gaseous RhCl2, name: rhodium dichloride by binary-encounter-Bethe (BEB) theory on Hartree-Fock orbitals with an ωB97M-V threshold (remark: not checked against measurements; Hartree-Fock's electronic state may differ from DFT's) → maximum total electron-impact ionization cross section 10.6 Å², electron kinetic energy at the ionisation cross-section peak (E_peak) 74 eV
gaseous SnCl3I, name: trichloroiodotin by binary-encounter-Bethe (BEB) theory on Hartree-Fock orbitals with an ωB97M-V threshold (remark: not checked against measurements) → maximum total electron-impact ionization cross section 17.0 Å², electron kinetic energy at the ionisation cross-section peak (E_peak) 64 eV
gaseous W(OH)4, name: tetrahydroxotungsten by binary-encounter-Bethe (BEB) theory on Hartree-Fock orbitals with an ωB97M-V threshold (remark: not checked against measurements; Hartree-Fock's electronic state may differ from DFT's) → maximum total electron-impact ionization cross section 12.0 Å², electron kinetic energy at the ionisation cross-section peak (E_peak) 88 eV
gaseous Fe(dmbd)(CO)2, name: dicarbonyl(2,3-dimethylbutadiene)iron by binary-encounter-Bethe (BEB) theory on Hartree-Fock orbitals with an ωB97M-V threshold (remark: not checked against measurements; Hartree-Fock's electronic state may differ from DFT's; a ground state's spin is unsure) → maximum total electron-impact ionization cross section 21.5 Å², electron kinetic energy at the ionisation cross-section peak (E_peak) 86 eV
gaseous CoEt(CO)3, name: tricarbonyl(ethyl)cobalt by binary-encounter-Bethe (BEB) theory on Hartree-Fock orbitals with an ωB97M-V threshold (remark: not checked against measurements; its ionization threshold is unsure; Hartree-Fock's electronic state may differ from DFT's) → maximum total electron-impact ionization cross section 15.7 Å², electron kinetic energy at the ionisation cross-section peak (E_peak) 97 eV
gaseous AuMe, name: methylgold by binary-encounter-Bethe (BEB) theory on Hartree-Fock orbitals with an ωB97M-V threshold (remark: not checked against measurements; Hartree-Fock's electronic state may differ from DFT's) → maximum total electron-impact ionization cross section 9.20 Å², electron kinetic energy at the ionisation cross-section peak (E_peak) 74 eV
gaseous CoBr(CO)3, name: bromotricarbonylcobalt by binary-encounter-Bethe (BEB) theory on Hartree-Fock orbitals with an ωB97M-V threshold (remark: not checked against measurements; Hartree-Fock's electronic state may differ from DFT's; a ground state's spin is unsure) → maximum total electron-impact ionization cross section 13.7 Å², electron kinetic energy at the ionisation cross-section peak (E_peak) 88 eV
gaseous Ga(NH2)2, name: diamidogallium by binary-encounter-Bethe (BEB) theory on Hartree-Fock orbitals with an ωB97M-V threshold (remark: not checked against measurements) → maximum total electron-impact ionization cross section 8.17 Å², electron kinetic energy at the ionisation cross-section peak (E_peak) 77 eV
gaseous Ir(acac)(CO), name: (acetylacetonato)(carbonyl)iridium by binary-encounter-Bethe (BEB) theory on Hartree-Fock orbitals with an ωB97M-V threshold (remark: not checked against measurements; Hartree-Fock's electronic state may differ from DFT's) → maximum total electron-impact ionization cross section 22.5 Å², electron kinetic energy at the ionisation cross-section peak (E_peak) 82 eV
gaseous SiCpH3, name: (cyclopentadienyl)silane by binary-encounter-Bethe (BEB) theory on Hartree-Fock orbitals with an ωB97M-V threshold (remark: not checked against measurements) → maximum total electron-impact ionization cross section 15.0 Å², electron kinetic energy at the ionisation cross-section peak (E_peak) 70 eV
gaseous MoO2(NMe2), name: (dimethylamido)dioxomolybdenum by binary-encounter-Bethe (BEB) theory on Hartree-Fock orbitals with an ωB97M-V threshold (remark: not checked against measurements; Hartree-Fock's electronic state may differ from DFT's) → maximum total electron-impact ionization cross section 13.6 Å², electron kinetic energy at the ionisation cross-section peak (E_peak) 86 eV
gaseous Ir(SiH3), name: (silyl)iridium by binary-encounter-Bethe (BEB) theory on Hartree-Fock orbitals with an ωB97M-V threshold (remark: not checked against measurements; Hartree-Fock's electronic state may differ from DFT's) → maximum total electron-impact ionization cross section 11.4 Å², electron kinetic energy at the ionisation cross-section peak (E_peak) 62 eV